Simulation summary

We ran HSE06 (relaxed in HSE06) on H at an interstitial site in amorphous In-Sn-Zn oxide (In:Sn:Zn = 1:1:1 at. ratio) (simulation cell of 150 atoms, sample ID 4) (remark: a learned potential made the glass; the activation energy is too high, to judge by measurements on In-Ga-Zn oxides) and found that its percolation threshold energy for long-range hopping above the most stable site, charge state +1 is 1.27 eV.
When hydrogen interstitial in low-density a-InGaZnO₄ with a density of 5.24 g cm⁻³ (simulation cell of 168 atoms, sample ID 8) is calculated with DD-PBE0 (remark: a learned potential made the glass; the activation energy is too high, to judge by measurements), the percolation threshold energy for long-range hopping above the most stable site, charge state +1 is 1.46 eV.
When interstitial hydrogen in amorphous indium hafnium oxide (In:Hf = 5:1) (simulation cell of 155 atoms, sample ID 1) is calculated with DD-PBE0 (remark: a learned potential made the glass; the activation energy is too high, to judge by measurements on In-Ga-Zn oxides), the percolation threshold energy for long-range hopping above the most stable site, charge state +1 is 1.44 eV.
We ran HSE06 (relaxed in HSE06) on H at an interstitial site in amorphous In-Ga-Zn oxide (In:Ga:Zn = 1:3:2 at. ratio) (simulation cell of 168 atoms, sample ID 3) (remark: a learned potential made the glass; the activation energy is too high, to judge by measurements) and found that its percolation threshold energy for long-range hopping above the most stable site, charge state +1 is 1.60 eV.
We ran DD-PBE0 on H interstitial in amorphous SnO₂ (simulation cell of 156 atoms, sample ID 4) (remark: a learned potential made the glass; the activation energy is too high, to judge by measurements on In-Ga-Zn oxides) and found that its percolation threshold energy for long-range hopping above the most stable site, charge state +1 is 1.18 eV.
When interstitial hydrogen in amorphous indium tin oxide (In:Sn = 9:1) (simulation cell of 153 atoms, sample ID 1) is calculated with DFT-r2SCAN (remark: a learned potential made the glass; the activation energy is too high, to judge by measurements on In-Ga-Zn oxides), the percolation threshold energy for long-range hopping above the most stable site, charge state +1 is 1.31 eV.
We ran HISS on interstitial hydrogen in amorphous indium tin oxide (In:Sn = 5:1) (simulation cell of 155 atoms, sample ID 2) (remark: a learned potential made the glass; the activation energy is too high, to judge by measurements on In-Ga-Zn oxides) and found that its percolation threshold energy for long-range hopping above the most stable site, charge state +1 is 1.41 eV.
When H at an interstitial site in amorphous In-Hf-Zn oxide (In:Hf:Zn = 3:1:2 at. ratio) (simulation cell of 145 atoms, sample ID 6) is calculated with HISS (remark: a learned potential made the glass; the activation energy is too high, to judge by measurements on In-Ga-Zn oxides; corrected for the glass's own relaxation), the percolation threshold energy for long-range hopping above the most stable site, charge state +1 is 1.76 eV.
We ran HSE06 (relaxed in HSE06) on interstitial hydrogen in amorphous indium germanium oxide (In:Ge = 5:1) (average over samples) (remark: a learned potential made the glass; the activation energy is too high, to judge by measurements on In-Ga-Zn oxides) and found that its percolation threshold energy for long-range hopping above the most stable site, charge state +1 is 1.19 eV.
When interstitial hydrogen in amorphous indium tungsten oxide (In:W = 14:1) (average over samples) is calculated with DD-PBE0 (remark: a learned potential made the glass; the activation energy is too high, to judge by measurements on In-Ga-Zn oxides), the percolation threshold energy for long-range hopping above the most stable site, charge state +1 is 1.32 eV.